BiSnSb2 (space group R-3m) by r2SCAN+rVV10 → average Bader volume per Sn atom 25.8 Å³, average Bader volume per Bi atom 29.9 Å³, average Bader volume per Sb atom 32.0 Å³
Ba2HOBr (space group P3m1) by r2SCAN+rVV10 → Ba–O nearest-neighbor distance 2.43 Å, Ba–H nearest-neighbor distance 2.56 Å, Ba–Br nearest-neighbor distance 3.38 Å
LaNi2GaSb (space group P4/nmm) by r2SCAN → number of 4s electrons per gallium atom in filled states 1.2, centroid of the occupied Ga 4s PDOS (EF = 0) -6.39 eV, number of 4p electrons per gallium atom in filled states 2.3, centroid of the occupied Ga 4p PDOS (EF = 0) -2.72 eV, number of 5s electrons per antimony atom in filled states 1.5, centroid of the occupied Sb 5s PDOS (EF = 0) -10.03 eV
NaAgAl2S4 (space group I-42m) by r2SCAN with spin–orbit coupling → spin-orbit-induced spin splitting in the valence band 0.00 meV, conduction-band spin splitting 0.00 meV
SnZr6N (space group R-3) by r2SCAN → real part ε1 of the complex permittivity for 633 nm light 2.3, dielectric loss factor ε″ at 633 nm wavelength 22
BP4S3Br3 (space group P21/m) by r2SCAN with spin–orbit coupling → band gap Eg including spin-orbit coupling (r2SCAN) 2.78 eV
Rb2Pa(BO3)2 (space group R-3m) by r2SCAN → DOS effective mass md* of the conduction band 1.9 mₑ, NC (300 K) 6.6e+19 cm^-3, energy of the next same-spin conduction band above the lowest conduction band 0.24 eV, valence-band density-of-states effective mass 19 mₑ, valence band effective density of states Nv at 300 K 2.1e+21 cm^-3
NpY3K4Se8 (space group R-3m) by r2SCAN+rVV10 → DOS effective mass md* of the conduction band 1.2 mₑ, NC (300 K) 3.3e+19 cm^-3, energy of the next same-spin conduction band above the lowest conduction band 0.00 eV, effective mass of holes 3.5 mₑ, valence-band density-of-states effective mass 6.8 mₑ, valence band effective density of states Nv at 300 K 4.4e+20 cm^-3
NH4ZrSnF7 (space group Pmna) by r2SCAN → first-order pressure coefficient of the electronic gap -93.5 meV/GPa, theoretical band gap volume deformation potential 4.38 eV, theoretical logarithmic volume derivative of the minimum direct bandgap 4.23 eV, bulk modulus of elasticity 46.8 GPa
Rh12SrB6 (space group R-3m) by r2SCAN → bulk modulus B 223 GPa
RhPaSbH (space group P3m1) by r2SCAN → volume 17 Å³/atom
MgNb4Ru5 (space group P4/mmm) by r2SCAN → absorption cross section per unit volume of a small sphere in water from 400 to 700 nm 7.3 μm²/μm³, absorption cross section per unit volume of a small sphere in water from 700 to 1350 nm 4.3 μm²/μm³
Mg2Li3SbS6 (space group C2/m) by r2SCAN → r2SCAN band gap without spin-orbit coupling 1.30 eV
Ru3MoTi4 (space group P4/mmm) by r2SCAN → volume 15 Å³/atom
C24H24N4O4Si (space group P-1) by HSE06 → theoretical minimum direct band gap 4.07 eV, theoretical fundamental gap including spin–orbit effects 4.06 eV
AgAsSeO6 (space group P312) by r2SCAN → effective mass of conduction electrons within the a–b plane 0.35 mₑ, electron effective mass along c 0.53 mₑ
Ga8AuY2 (space group P4/mmm) by r2SCAN → bulk modulus B 77 GPa
NbPd14In (space group P4/mmm) by r2SCAN → real part ε1 of the complex permittivity for 633 nm light -14, dielectric loss factor ε″ at 633 nm wavelength 26
CrNdO4Cl (space group C2/m) by r2SCAN shifted to the HSE06 gap (remark: 4f levels left out) → photon energy at which the direct absorption coefficient reaches 1 μm⁻¹ 3.28 eV, theoretical blueshift of the absorption onset from the bandgap 0.58 eV, photon energy at which the direct absorption coefficient reaches 10 μm⁻¹ 3.62 eV, optical absorption coefficient for vertical transitions at a wavelength of 589 nm 0.00 per μm, ideal solar conversion efficiency of a 0.5 micron thick PV cell without phonon-assisted absorption 2.4 %
In7AgSr2 (space group P-4m2) by r2SCAN → ρ_calc 6.46 g/cm³
CoPbCs2Br6 (space group C2/m) by r2SCAN+U+rVV10 → volume 35 Å³/atom
ordered La3SbSe1.5S0.5 (space group C2/m) by r2SCAN+rVV10 → average Bader volume per La atom 23.8 Å³, average Bader volume per Sb atom 41.4 Å³, average Bader volume per Se atom 34.0 Å³, average Bader volume per S atom 30.5 Å³
VZr3Se6 (space group R-3) by r2SCAN (remark: metallic, and in good metals electrons carry most of the heat) → B/G 1.33, longitudinal elastic wave velocity (vl) 4.51 km/s, transverse speed of sound 2.77 km/s, mean sound velocity vm 3.05 km/s, Debye temperature TD 320 K, κL,min 0.69 W/(m·K)
CaAsSe3 (space group P21/c) by r2SCAN+rVV10 → number of 4s electrons per arsenic atom in filled states 1.5, barycentre of the filled part of the As 4s band referenced to the valence band edge Ev -12.09 eV, number of 4p electrons per arsenic atom in filled states 3.0, number of 4p electrons per selenium atom in filled states 4.7, barycentre of the filled part of the Se 4p band referenced to the valence band edge Ev -1.91 eV